DFT results

ωB97X-D3(BJ) predicts that gaseous Fe(CO)2(NO)2⁺ (doublet, cation of: dicarbonyldinitrosyliron) has a θ_C-Fe-N of 106 deg.